Calculated properties

At the HISS level, an O vacancy with added NH near the interface of Al2O3 on GaN(0001) (0.8 Å into the amorphous Al2O3 from interface 1, the Ga face, (0001), of GaN against Al2O3) (remark: one site in one model; the glass itself may hold the carrier; the same calculation in HSE06 missed its lab check) shows a +1/0 CTL relative to the GaN VBM of 0.07 eV.
According to TASK, the C_Ga defect near the interface of Si$_{3}$N$_{4}$ with the polar faces of GaN (3.7 Å into the GaN from interface 1, the Ga face, (0001), of GaN against Si3N4) (remark: one site in one model; the same calculation in HSE06 missed its lab check) has a +2/+1 CTL relative to the GaN VBM of 0.30 eV and a +1/0 CTL relative to the GaN VBM of 2.34 eV.